Relaxed structures from a DFT study of Ge on Si's site at the C core of the basal 90° Shockley partial in SiC (P63mc)

They can include metastable forms and reference structures, such as a clean host or a free molecule. Learned potentials proposed many of the starting structures, and made any amorphous part.

The defect in the dipole's cell (C448GeSi447, charge -2), relaxed in r2SCAN:
896
Lattice="19.5304 -20.1947 -1.4829 17.7455 20.1947 1.5496 0 0 12.3107" pbc="T T T"
C 7.018 -2.973 -0.075
Si 5.339 -2.241 -0.09
C 19.104 -17.97 -0.019
Si 20.902 -17.348 -0.02
C 20.985 -15.452 0.001
C 15.691 -15.424 -0.002
Si 17.463 -14.803 0.002
Si 22.779 -14.829 0.006
C 17.5 -12.908 0.019
C 22.816 -12.921 0.027
Si 15.736 -12.277 0.02
Si 21.043 -12.287 0.026
Si 26.39 -12.314 0.047
C 10.429 -10.417 0.025
C 15.737 -10.397 0.034
C 21.053 -10.391 0.04
Si 13.963 -9.779 0.034
Si 19.273 -9.76 0.04
Si 24.62 -9.746 0.049
C 8.649 -7.951 0.008
C 13.942 -7.901 0.048
Si 10.42 -7.35 0.038
C 31.813 -5.316 0.034
Si 6.94 -4.84 -0.027
Si 28.18 -4.564 0.04
C 33.737 -2.812 0.007
C 28.171 -2.594 0.015
Si 31.968 -2.146 -0.004
C 26.4 -10.394 0.051
C 19.251 -7.864 0.055
C 24.617 -7.829 0.06
C 29.973 -7.822 0.053
Si 15.697 -7.26 0.055
Si 21.023 -7.23 0.06
Si 26.4 -7.172 0.062
C 10.414 -5.503 0.058
C 15.648 -5.378 0.074
C 20.969 -5.34 0.077
C 26.385 -5.253 0.073
Si 12.145 -4.817 0.071
Si 17.394 -4.728 0.079
Si 22.739 -4.69 0.082
C 12.102 -2.949 0.105
C 17.284 -2.837 0.097
C 22.62 -2.799 0.104
Si 10.337 -2.379 0.107
Si 15.488 -2.221 0.106
Si 20.795 -2.186 0.1
Si 26.218 -2.064 0.11
C 15.278 -0.336 0.126
C 20.571 -0.304 0.113
Si 18.771 0.321 0.107
C 10.15 -0.575 0.188
C 25.814 -0.222 0.234
Si 13.449 0.27 0.163
Si 24.038 0.364 0.154
C 7.944 -0.547 1.337
C 2.915 -0.319 1.431
C 29.641 -0.19 1.377
Si 4.75 0.281 1.389
C 4.938 2.179 1.448
Si 18.245 -17.335 1.522
C 23.657 -15.472 1.542
C 18.33 -15.441 1.539
Si 14.833 -14.779 1.539
Si 20.112 -14.814 1.542
Si 7.769 -7.342 1.541
C 7.781 -5.486 1.527
C 4.435 -2.874 1.464
C 31.002 -2.758 1.546
Si 7.854 -2.358 1.48
Si 2.712 -2.213 1.465
Si 34.669 -2.185 1.541
Si 29.211 -2.037 1.523
C 34.882 -0.292 1.513
Si 36.682 0.332 1.519
Si 31.415 0.384 1.468
C 31.59 2.275 1.519
Si 6.783 2.755 1.454
Si 33.359 2.88 1.529
Si 28.166 3.012 1.536
C 6.821 4.674 1.5
Si 29.948 5.447 1.55
C 12.207 9.78 1.55
Si 10.43 10.442 1.543
C 15.8 12.31 1.534
C 21.101 12.284 1.539
Si 17.585 12.932 1.532
Si 22.874 12.891 1.54
Si 12.242 12.978 1.532
C 17.644 14.824 1.514
C 22.911 14.767 1.519
Si 14.099 15.487 1.512
Si 19.435 15.453 1.51
C 19.552 17.348 1.483
Si 17.81 17.995 1.484
C 14.858 -12.894 1.556
C 20.152 -12.913 1.561
C 25.489 -12.944 1.579
Si 13.091 -12.274 1.556
Si 18.384 -12.284 1.561
Si 23.714 -12.295 1.571
C 13.088 -10.406 1.569
C 18.389 -10.395 1.576
C 23.726 -10.388 1.584
Si 11.313 -9.806 1.567
Si 16.614 -9.765 1.576
Si 21.943 -9.754 1.583
Si 27.292 -9.743 1.593
C 11.302 -7.944 1.575
C 16.589 -7.876 1.592
C 21.929 -7.851 1.597
C 27.297 -7.816 1.598
Si 13.053 -7.296 1.589
Si 18.352 -7.243 1.597
Si 23.708 -7.207 1.601
Si 29.08 -7.164 1.59
C 13.02 -5.425 1.612
C 18.297 -5.356 1.615
C 23.666 -5.31 1.616
C 29.093 -5.232 1.581
Si 9.54 -4.884 1.59
Si 14.754 -4.753 1.618
Si 20.055 -4.713 1.619
Si 30.925 -4.655 1.571
Si 25.446 -4.639 1.62
C 9.55 -3.043 1.638
C 14.66 -2.867 1.644
C 19.936 -2.822 1.637
C 25.349 -2.745 1.647
Si 18.129 -2.202 1.638
Si 23.487 -2.152 1.646
C 17.924 -0.317 1.649
C 10.491 2.156 1.628
C 15.939 2.201 1.632
C 21.248 2.23 1.627
C 26.43 2.387 1.622
Si 12.298 2.771 1.629
Si 17.701 2.835 1.624
Si 22.989 2.873 1.626
C 12.24 4.679 1.593
C 17.616 4.726 1.6
C 22.922 4.76 1.601
C 28.18 4.867 1.55
Si 8.627 5.285 1.555
Si 14.021 5.333 1.593
Si 19.381 5.364 1.597
Si 24.667 5.426 1.591
C 8.637 7.222 1.552
C 13.994 7.242 1.573
C 19.34 7.258 1.578
C 24.644 7.299 1.577
C 29.955 7.319 1.565
Si 12.204 7.865 1.565
Si 17.56 7.879 1.574
Si 22.871 7.893 1.577
Si 28.18 7.919 1.567
C 17.551 9.771 1.557
C 22.857 9.766 1.563
Si 15.777 10.408 1.551
Si 21.091 10.397 1.557
Si 26.398 10.381 1.567
Si 12.873 -2.263 1.656
C 12.648 -0.396 1.732
C 23.204 -0.279 1.683
Si 16.112 0.306 1.662
Si 21.415 0.337 1.655
Ge 10.627 0.174 1.824
Si 26.633 0.53 1.809
Si 7.345 0.211 2.858
Si 28.818 0.54 2.886
C 6.99 -2.996 3.021
Si 5.314 -2.254 3.006
C 5.513 -0.356 2.961
C 32.247 -0.262 3.016
Si 2.064 0.318 2.981
Si 34.037 0.348 3.048
C 7.654 2.11 3.006
C 2.238 2.211 2.999
Si 4.056 2.821 2.994
Si 5.931 5.331 3.04
Si 16.778 15.466 3.05
C 16.895 17.362 3.028
C 19.103 -17.97 3.06
Si 20.9 -17.347 3.06
C 20.984 -15.451 3.079
C 15.691 -15.424 3.075
Si 17.463 -14.803 3.08
Si 22.777 -14.828 3.084
C 17.5 -12.908 3.097
C 22.816 -12.92 3.105
Si 15.736 -12.277 3.097
Si 21.043 -12.287 3.103
Si 26.388 -12.312 3.126
C 10.429 -10.417 3.102
C 15.737 -10.397 3.111
C 21.053 -10.391 3.118
C 26.399 -10.393 3.129
Si 13.963 -9.779 3.111
Si 19.273 -9.76 3.118
Si 24.62 -9.745 3.126
C 8.647 -7.951 3.085
C 13.942 -7.901 3.126
C 19.251 -7.864 3.133
C 24.617 -7.829 3.138
C 29.973 -7.822 3.13
Si 10.417 -7.348 3.11
Si 15.696 -7.259 3.133
Si 21.023 -7.23 3.138
Si 26.4 -7.172 3.14
C 10.406 -5.498 3.13
C 31.813 -5.316 3.112
Si 6.928 -4.854 3.056
Si 28.181 -4.564 3.118
C 33.738 -2.812 3.085
C 28.171 -2.594 3.092
Si 31.969 -2.146 3.074
C 34.208 2.239 3.066
C 29.01 2.397 3.058
Si 9.523 2.695 3.136
Si 30.765 2.939 3.063
C 9.52 4.633 3.118
C 14.936 4.71 3.137
C 20.277 4.738 3.14
C 25.547 4.828 3.131
C 30.814 4.816 3.085
Si 11.317 5.295 3.124
Si 16.71 5.352 3.135
Si 22.033 5.379 3.136
Si 27.302 5.461 3.097
C 11.31 7.222 3.106
C 16.672 7.252 3.115
C 21.997 7.267 3.118
C 27.295 7.325 3.104
Si 9.53 7.867 3.092
Si 14.885 7.873 3.11
Si 20.222 7.882 3.114
Si 25.521 7.91 3.112
C 9.537 9.791 3.082
C 14.883 9.773 3.093
C 20.208 9.767 3.098
C 25.512 9.772 3.106
Si 13.105 10.418 3.087
Si 18.439 10.404 3.092
Si 23.74 10.387 3.099
C 13.127 12.329 3.073
C 18.458 12.299 3.074
C 23.741 12.261 3.083
Si 14.92 12.946 3.07
Si 20.235 12.919 3.073
C 14.976 14.84 3.054
C 20.289 14.807 3.054
Si 22.072 15.426 3.051
C 15.646 -5.377 3.153
C 20.969 -5.34 3.154
C 26.385 -5.253 3.15
Si 12.133 -4.81 3.151
Si 17.393 -4.727 3.157
Si 22.739 -4.69 3.16
C 12.071 -2.925 3.191
C 17.281 -2.836 3.176
C 22.62 -2.799 3.182
Si 10.295 -2.404 3.226
Si 15.483 -2.218 3.184
Si 20.795 -2.186 3.177
Si 26.219 -2.064 3.188
C 15.269 -0.333 3.213
C 20.572 -0.303 3.191
Si 13.434 0.273 3.245
Si 18.771 0.322 3.185
Si 24.039 0.364 3.231
C 13.242 2.169 3.179
C 18.606 2.215 3.165
C 23.864 2.258 3.169
Si 15.016 2.815 3.166
Si 20.358 2.85 3.162
Si 25.572 2.961 3.159
C 25.815 -0.222 3.311
C 9.82 -0.599 3.573
C 8.259 -0.564 4.232
Si 7.867 -2.399 4.539
C 2.89 -0.319 4.529
C 29.641 -0.19 4.455
Si 4.702 0.295 4.498
Si 31.415 0.383 4.545
C 4.921 2.189 4.537
Si 6.764 2.775 4.541
C 18 19.891 4.541
Si 18.244 -17.334 4.601
C 23.654 -15.467 4.623
C 18.329 -15.441 4.616
Si 14.833 -14.779 4.617
Si 20.111 -14.813 4.62
C 14.858 -12.894 4.633
C 20.152 -12.913 4.638
Si 13.091 -12.274 4.634
Si 18.384 -12.283 4.639
Si 23.713 -12.293 4.65
C 13.088 -10.406 4.646
Si 11.312 -9.806 4.643
C 11.301 -7.943 4.65
Si 7.766 -7.353 4.62
C 7.775 -5.502 4.607
Si 30.925 -4.655 4.648
C 4.42 -2.882 4.551
C 31.002 -2.758 4.623
Si 2.701 -2.215 4.551
Si 34.669 -2.185 4.619
Si 29.211 -2.037 4.6
C 34.881 -0.292 4.591
Si 36.68 0.332 4.599
C 31.59 2.275 4.596
Si 33.359 2.88 4.607
Si 28.166 3.012 4.614
C 6.814 4.685 4.585
C 28.18 4.867 4.628
Si 8.623 5.291 4.639
Si 29.948 5.447 4.627
C 8.635 7.225 4.632
C 29.955 7.319 4.642
Si 12.203 7.865 4.643
Si 28.18 7.919 4.644
C 12.207 9.78 4.627
C 17.551 9.771 4.634
C 22.857 9.765 4.64
Si 10.429 10.442 4.621
Si 15.777 10.408 4.628
Si 21.09 10.396 4.634
Si 26.398 10.381 4.644
C 15.8 12.309 4.611
C 21.098 12.281 4.616
Si 17.584 12.932 4.61
Si 22.87 12.886 4.618
Si 12.242 12.978 4.609
C 17.643 14.823 4.592
C 22.902 14.758 4.599
Si 14.099 15.487 4.589
Si 19.434 15.452 4.588
C 19.55 17.348 4.562
Si 17.808 17.995 4.563
C 25.488 -12.941 4.659
C 18.389 -10.394 4.653
C 23.726 -10.387 4.662
Si 16.614 -9.765 4.654
Si 21.943 -9.753 4.661
Si 27.292 -9.743 4.671
C 16.589 -7.876 4.669
C 21.929 -7.85 4.674
C 27.297 -7.815 4.676
Si 13.052 -7.295 4.664
Si 18.353 -7.243 4.674
Si 23.708 -7.207 4.679
Si 29.08 -7.164 4.668
C 13.017 -5.422 4.686
C 18.297 -5.356 4.692
C 23.666 -5.31 4.694
C 29.093 -5.232 4.658
Si 9.536 -4.919 4.677
Si 14.75 -4.75 4.694
Si 20.055 -4.713 4.696
Si 25.447 -4.639 4.697
C 9.541 -3.096 4.741
C 14.649 -2.858 4.72
C 19.936 -2.821 4.714
C 25.35 -2.745 4.725
Si 12.86 -2.258 4.736
Si 18.129 -2.201 4.714
Si 23.488 -2.152 4.723
C 17.926 -0.316 4.727
Si 16.114 0.308 4.737
Si 21.417 0.337 4.731
C 10.504 2.087 4.713
C 15.94 2.203 4.709
C 21.249 2.23 4.704
C 26.43 2.387 4.7
Si 12.3 2.765 4.706
Si 17.702 2.837 4.7
Si 22.99 2.873 4.704
C 12.235 4.672 4.671
C 17.616 4.727 4.677
C 22.922 4.76 4.678
Si 14.019 5.33 4.67
Si 19.381 5.364 4.675
Si 24.667 5.426 4.668
C 13.992 7.24 4.651
C 19.34 7.258 4.656
C 24.644 7.299 4.654
Si 17.56 7.879 4.651
Si 22.871 7.892 4.654
C 12.57 -0.376 4.809
C 23.205 -0.279 4.76
Si 26.634 0.53 4.887
Si 10.688 0.185 4.954
Si 7.477 0.201 5.854
C 5.599 -0.36 5.987
Si 28.818 0.54 5.963
C 19.101 -17.969 6.139
Si 20.898 -17.344 6.14
Si 6.931 -4.856 6.132
C 6.999 -2.986 6.092
Si 5.323 -2.255 6.074
C 32.246 -0.262 6.094
Si 2.052 0.321 6.068
Si 34.036 0.348 6.126
C 7.678 2.106 6.063
C 2.233 2.215 6.082
C 34.207 2.24 6.144
C 29.01 2.397 6.136
Si 4.049 2.829 6.078
Si 30.765 2.938 6.14
Si 5.928 5.336 6.123
Si 14.92 12.946 6.147
C 14.975 14.84 6.131
C 20.284 14.804 6.133
Si 22.065 15.42 6.131
Si 16.777 15.465 6.128
C 16.894 17.362 6.107
C 15.691 -15.424 6.153
C 20.983 -15.449 6.158
Si 17.463 -14.802 6.158
Si 22.776 -14.825 6.164
C 17.5 -12.908 6.174
C 22.815 -12.919 6.184
Si 15.736 -12.277 6.175
Si 21.042 -12.286 6.181
Si 26.389 -12.312 6.204
C 10.43 -10.418 6.179
C 15.736 -10.397 6.189
C 21.053 -10.39 6.196
C 26.4 -10.394 6.208
Si 13.962 -9.779 6.188
Si 19.273 -9.76 6.196
Si 24.62 -9.745 6.204
C 8.648 -7.955 6.164
C 13.941 -7.901 6.201
C 19.252 -7.864 6.211
C 24.617 -7.829 6.215
C 29.973 -7.822 6.208
Si 10.42 -7.358 6.191
Si 15.696 -7.258 6.209
Si 21.023 -7.23 6.215
Si 26.4 -7.172 6.217
C 10.412 -5.512 6.212
C 15.646 -5.376 6.228
C 20.97 -5.34 6.231
C 26.385 -5.253 6.228
C 31.813 -5.316 6.19
Si 12.137 -4.817 6.229
Si 17.393 -4.727 6.233
Si 22.74 -4.69 6.237
Si 28.181 -4.564 6.196
C 33.737 -2.812 6.163
C 28.171 -2.594 6.17
Si 31.968 -2.146 6.152
C 18.608 2.216 6.241
C 23.864 2.258 6.247
Si 9.542 2.69 6.211
Si 15.021 2.817 6.242
Si 20.36 2.851 6.239
Si 25.572 2.961 6.237
C 9.526 4.629 6.192
C 14.937 4.711 6.214
C 20.277 4.738 6.217
C 25.547 4.828 6.208
C 30.814 4.816 6.162
Si 11.319 5.296 6.202
Si 16.711 5.353 6.212
Si 22.034 5.38 6.214
Si 27.302 5.461 6.175
C 11.31 7.222 6.183
C 16.672 7.252 6.193
C 21.997 7.267 6.195
C 27.295 7.324 6.181
Si 9.53 7.868 6.171
Si 14.885 7.873 6.187
Si 20.222 7.882 6.192
Si 25.521 7.909 6.19
C 9.537 9.792 6.16
C 14.883 9.773 6.17
C 20.208 9.766 6.176
C 25.512 9.771 6.184
Si 13.105 10.418 6.164
Si 18.439 10.403 6.17
Si 23.738 10.384 6.177
C 13.127 12.329 6.15
C 18.456 12.298 6.152
C 23.738 12.255 6.161
Si 20.233 12.917 6.151
C 12.081 -2.933 6.269
C 17.28 -2.836 6.251
C 22.621 -2.799 6.259
Si 10.312 -2.408 6.299
Si 15.482 -2.218 6.258
Si 20.797 -2.186 6.254
Si 26.219 -2.064 6.266
C 15.26 -0.333 6.281
C 20.575 -0.303 6.267
Si 13.428 0.277 6.32
Si 18.777 0.322 6.26
Si 24.039 0.364 6.309
C 13.247 2.172 6.255
C 25.815 -0.222 6.389
C 9.891 -0.575 6.6
C 8.304 -0.559 7.277
C 29.64 -0.19 7.532
C 4.431 -2.877 7.623
Si 7.889 -2.392 7.609
Si 2.709 -2.214 7.625
C 2.922 -0.318 7.591
Si 4.755 0.291 7.551
Si 31.414 0.384 7.623
C 4.935 2.185 7.606
Si 6.779 2.765 7.612
C 19.546 17.346 7.645
Si 17.805 17.995 7.644
C 17.993 19.891 7.625
Si 18.243 -17.333 7.679
C 23.657 -15.47 7.698
C 18.329 -15.44 7.695
Si 14.833 -14.779 7.695
Si 20.11 -14.812 7.699
C 14.858 -12.895 7.711
C 20.152 -12.912 7.717
C 25.489 -12.945 7.736
Si 13.091 -12.275 7.711
Si 18.383 -12.283 7.716
Si 23.714 -12.295 7.727
C 13.089 -10.408 7.724
C 18.389 -10.394 7.731
C 23.726 -10.388 7.739
Si 11.314 -9.809 7.721
Si 16.613 -9.765 7.731
Si 21.943 -9.754 7.738
Si 27.292 -9.743 7.749
C 11.304 -7.949 7.729
C 16.589 -7.876 7.746
Si 7.768 -7.352 7.697
Si 13.054 -7.298 7.742
Si 29.08 -7.164 7.746
C 7.779 -5.498 7.682
C 29.093 -5.232 7.736
Si 30.925 -4.655 7.726
C 31.002 -2.758 7.701
Si 34.667 -2.184 7.698
Si 29.21 -2.037 7.678
C 34.878 -0.291 7.67
Si 36.675 0.333 7.679
C 31.589 2.275 7.674
Si 33.359 2.88 7.685
Si 28.166 3.012 7.691
C 6.82 4.678 7.658
C 12.239 4.675 7.748
C 28.18 4.866 7.705
Si 8.627 5.288 7.715
Si 14.022 5.332 7.748
Si 24.667 5.426 7.746
Si 29.948 5.446 7.705
C 8.636 7.223 7.708
C 13.993 7.241 7.728
C 19.341 7.258 7.734
C 24.644 7.298 7.732
C 29.955 7.318 7.72
Si 12.204 7.866 7.72
Si 17.56 7.879 7.729
Si 22.871 7.892 7.732
Si 28.18 7.918 7.721
C 12.207 9.78 7.705
C 17.551 9.771 7.712
C 22.857 9.764 7.718
Si 10.43 10.443 7.699
Si 15.777 10.408 7.706
Si 21.09 10.395 7.712
Si 26.398 10.378 7.722
C 15.799 12.309 7.689
C 21.098 12.281 7.694
Si 17.584 12.931 7.688
Si 22.871 12.885 7.696
Si 12.242 12.978 7.687
C 17.642 14.823 7.671
C 22.904 14.759 7.677
Si 14.098 15.487 7.667
Si 19.432 15.451 7.668
C 21.929 -7.851 7.752
C 27.297 -7.815 7.754
Si 18.353 -7.243 7.751
Si 23.708 -7.207 7.757
C 13.021 -5.426 7.763
C 18.297 -5.356 7.768
C 23.666 -5.31 7.772
Si 9.543 -4.919 7.753
Si 14.753 -4.752 7.771
Si 20.056 -4.713 7.773
Si 25.447 -4.639 7.775
C 9.558 -3.092 7.811
C 14.657 -2.861 7.796
C 19.938 -2.822 7.79
C 25.349 -2.745 7.802
Si 12.871 -2.259 7.815
Si 18.131 -2.201 7.789
Si 23.487 -2.152 7.801
C 17.931 -0.316 7.797
C 23.205 -0.279 7.838
Si 16.124 0.309 7.805
Si 21.417 0.337 7.809
C 10.515 2.087 7.788
C 15.945 2.204 7.783
C 21.248 2.23 7.782
C 26.43 2.387 7.778
Si 12.308 2.768 7.784
Si 17.705 2.838 7.777
Si 22.989 2.873 7.782
C 17.618 4.728 7.755
C 22.922 4.76 7.756
Si 19.382 5.365 7.752
C 12.593 -0.375 7.885
Si 10.712 0.182 8.027
Si 26.633 0.53 7.966
Si 7.504 0.203 8.935
Si 28.817 0.541 9.041
Si 5.335 -2.252 9.149
C 5.62 -0.36 9.056
Si 2.067 0.32 9.136
C 7.692 2.105 9.136
C 19.103 -17.969 9.215
Si 20.902 -17.347 9.215
C 20.984 -15.451 9.234
C 15.691 -15.424 9.231
Si 17.463 -14.802 9.236
Si 22.778 -14.829 9.24
C 8.649 -7.955 9.241
Si 6.937 -4.849 9.209
C 7.013 -2.977 9.163
C 33.736 -2.812 9.241
C 28.171 -2.594 9.248
Si 31.968 -2.146 9.23
C 32.245 -0.262 9.173
Si 34.034 0.348 9.205
C 2.239 2.214 9.155
C 34.206 2.24 9.223
C 29.01 2.397 9.214
Si 4.057 2.825 9.152
Si 30.765 2.938 9.218
C 30.814 4.816 9.24
Si 5.932 5.329 9.2
Si 9.531 7.868 9.247
C 9.538 9.792 9.238
C 14.883 9.774 9.247
Si 13.105 10.419 9.242
Si 18.439 10.403 9.248
C 13.127 12.33 9.228
C 18.457 12.298 9.23
C 23.739 12.256 9.239
Si 14.919 12.945 9.225
Si 20.234 12.918 9.229
C 14.975 14.84 9.209
C 20.287 14.805 9.21
Si 22.069 15.422 9.208
Si 16.777 15.465 9.206
C 16.892 17.361 9.186
C 17.5 -12.908 9.252
C 22.816 -12.921 9.261
Si 15.736 -12.277 9.252
Si 21.043 -12.287 9.259
Si 26.39 -12.313 9.28
C 10.43 -10.418 9.258
C 15.737 -10.398 9.267
C 21.053 -10.391 9.274
C 26.4 -10.394 9.285
Si 13.963 -9.78 9.266
Si 19.273 -9.76 9.273
Si 24.62 -9.745 9.282
C 13.943 -7.903 9.279
C 19.251 -7.864 9.288
C 24.617 -7.829 9.293
C 29.973 -7.822 9.286
Si 10.422 -7.359 9.268
Si 15.697 -7.259 9.287
Si 21.023 -7.23 9.293
Si 26.4 -7.172 9.295
C 10.416 -5.514 9.287
C 15.648 -5.378 9.305
C 20.969 -5.34 9.309
C 26.385 -5.253 9.306
C 31.813 -5.316 9.268
Si 12.142 -4.819 9.306
Si 17.395 -4.728 9.31
Si 22.739 -4.69 9.315
Si 28.18 -4.564 9.273
C 12.093 -2.938 9.343
C 17.286 -2.837 9.327
C 22.62 -2.799 9.337
Si 15.493 -2.219 9.334
Si 20.796 -2.186 9.332
Si 26.218 -2.064 9.343
C 15.292 -0.333 9.346
C 20.573 -0.304 9.345
Si 18.773 0.321 9.338
C 13.261 2.175 9.327
C 18.606 2.215 9.32
C 23.864 2.258 9.325
Si 9.557 2.692 9.287
Si 15.027 2.82 9.318
Si 20.358 2.85 9.317
Si 25.572 2.961 9.315
C 9.531 4.631 9.267
C 14.941 4.714 9.292
C 20.277 4.738 9.295
C 25.546 4.828 9.286
Si 11.323 5.298 9.279
Si 16.713 5.354 9.289
Si 22.033 5.379 9.292
Si 27.302 5.461 9.253
C 11.312 7.224 9.261
C 16.674 7.254 9.27
C 21.997 7.266 9.274
C 27.296 7.324 9.259
Si 14.887 7.874 9.265
Si 20.222 7.882 9.27
Si 25.521 7.909 9.268
C 20.208 9.766 9.254
C 25.512 9.77 9.262
Si 23.739 10.384 9.255
Si 10.328 -2.406 9.371
Si 13.478 0.279 9.379
Si 24.038 0.364 9.387
C 25.814 -0.222 9.467
C 9.926 -0.571 9.643
C 8.329 -0.558 10.361
C 29.64 -0.19 10.611
Si 4.759 0.29 10.623
C 4.435 -2.876 10.696
Si 7.905 -2.385 10.688
Si 2.713 -2.212 10.699
C 2.922 -0.318 10.661
C 34.882 -0.291 10.746
Si 31.414 0.384 10.701
C 4.94 2.184 10.679
Si 6.788 2.752 10.691
C 6.823 4.672 10.735
C 17.643 14.823 10.748
Si 14.098 15.487 10.745
Si 19.434 15.452 10.745
C 19.55 17.348 10.719
Si 17.808 17.996 10.719
C 18.001 19.891 10.696
Si 18.245 -17.334 10.756
C 23.658 -15.473 10.775
C 18.33 -15.441 10.772
Si 14.832 -14.779 10.773
Si 20.111 -14.813 10.776
C 14.858 -12.894 10.789
C 20.152 -12.913 10.794
C 25.49 -12.946 10.812
Si 13.091 -12.274 10.789
Si 18.384 -12.284 10.794
Si 23.714 -12.296 10.804
C 13.089 -10.407 10.802
C 18.389 -10.395 10.809
C 23.726 -10.389 10.817
Si 11.313 -9.807 10.8
Si 16.614 -9.766 10.809
Si 21.943 -9.754 10.816
Si 27.292 -9.743 10.826
C 11.303 -7.946 10.809
C 16.589 -7.877 10.824
C 21.929 -7.851 10.83
C 27.297 -7.816 10.831
Si 7.768 -7.349 10.774
Si 13.055 -7.299 10.82
Si 18.353 -7.243 10.83
Si 23.708 -7.207 10.834
Si 29.08 -7.164 10.824
C 7.781 -5.497 10.759
C 13.024 -5.43 10.84
C 18.297 -5.357 10.847
C 23.666 -5.31 10.849
C 29.093 -5.232 10.814
Si 9.546 -4.918 10.826
Si 14.757 -4.754 10.849
Si 30.925 -4.655 10.804
C 31.002 -2.758 10.779
Si 34.669 -2.184 10.774
Si 29.21 -2.037 10.756
Si 36.681 0.332 10.753
C 31.589 2.275 10.752
Si 33.359 2.88 10.763
Si 28.166 3.012 10.769
C 12.246 4.681 10.825
C 17.617 4.727 10.833
C 22.922 4.76 10.834
C 28.18 4.867 10.783
Si 8.629 5.289 10.789
Si 14.025 5.335 10.826
Si 19.382 5.364 10.83
Si 24.667 5.426 10.824
Si 29.948 5.446 10.783
C 8.636 7.224 10.784
C 13.995 7.243 10.806
C 19.341 7.258 10.812
C 24.644 7.298 10.81
C 29.955 7.318 10.798
Si 12.206 7.867 10.798
Si 17.56 7.88 10.807
Si 22.871 7.892 10.81
Si 28.18 7.918 10.8
C 12.207 9.781 10.783
C 17.551 9.771 10.79
C 22.857 9.765 10.796
Si 10.43 10.442 10.776
Si 15.777 10.408 10.784
Si 21.09 10.396 10.79
Si 26.398 10.378 10.8
C 15.8 12.31 10.767
C 21.1 12.282 10.772
Si 17.585 12.932 10.766
Si 22.873 12.888 10.773
Si 12.242 12.978 10.765
C 22.909 14.763 10.753
Si 20.056 -4.713 10.851
Si 25.446 -4.639 10.853
C 9.566 -3.099 10.872
C 14.668 -2.864 10.871
C 19.937 -2.822 10.869
C 25.349 -2.745 10.88
Si 12.887 -2.261 10.887
Si 18.131 -2.202 10.869
Si 23.487 -2.152 10.879
C 12.671 -0.374 10.917
C 17.928 -0.317 10.879
C 23.203 -0.279 10.916
Si 16.119 0.306 10.888
Si 21.415 0.336 10.887
C 10.537 2.096 10.851
C 15.941 2.202 10.864
C 21.247 2.229 10.86
C 26.43 2.387 10.855
Si 12.316 2.776 10.857
Si 17.702 2.836 10.856
Si 22.989 2.873 10.86
Si 10.832 0.192 11.024
Si 26.633 0.53 11.043
C 5.603 -0.357 12.123
Si 7.56 0.182 12.065
Si 28.817 0.541 12.12
C 32.247 -0.262 12.25
Si 2.069 0.318 12.21
C 7.703 2.101 12.218
C 2.241 2.212 12.231
Si 4.06 2.82 12.226
Si 34.037 0.348 12.281
C 34.207 2.24 12.3
C 29.01 2.397 12.292
Si 9.552 2.693 12.348
Si 30.765 2.939 12.296
C 9.531 4.635 12.338
C 30.814 4.816 12.318
Si 5.934 5.328 12.274
Si 27.302 5.461 12.33
C 11.312 7.225 12.338
C 16.673 7.252 12.348
C 27.296 7.324 12.337
Si 9.531 7.867 12.325
Si 14.886 7.874 12.343
Si 20.222 7.883 12.348
Si 25.521 7.91 12.346
C 9.538 9.792 12.315
C 14.883 9.774 12.326
C 20.208 9.767 12.331
C 25.512 9.771 12.34
Si 13.105 10.419 12.32
Si 18.439 10.404 12.326
Si 23.739 10.386 12.333
C 13.127 12.33 12.306
C 18.458 12.299 12.307
C 23.74 12.258 12.316
Si 14.92 12.946 12.303
Si 20.236 12.919 12.307
C 14.976 14.84 12.287
C 20.289 14.806 12.287
Si 22.072 15.426 12.284
Si 16.778 15.466 12.283
C 16.894 17.362 12.262
C 13.246 2.169 12.413
C 18.605 2.215 12.399
C 23.864 2.258 12.403
Si 15.018 2.815 12.4
Si 20.358 2.85 12.396
Si 25.572 2.961 12.393
C 14.938 4.711 12.371
C 20.277 4.737 12.373
C 25.546 4.828 12.364
Si 11.323 5.299 12.355
Si 16.711 5.352 12.368
Si 22.033 5.379 12.369
C 21.997 7.267 12.351
C 18.003 19.891 13.773
